First-principles data

[r²SCAN] Rb2Sr(SeO3)2 in R-3m: D_calc = 4.10 g/cm^3, E_compound − E_competing phases = 8 meV per atom, cohesive energy of the solid = 4.09 eV per atom
[r²SCAN+rVV10] ZnNa2GeSe4 in I-4, no. 82: D_calc = 4.05 g/cm^3, E_compound − E_competing phases = 20 meV per atom, cohesive energy of the solid = 3.21 eV per atom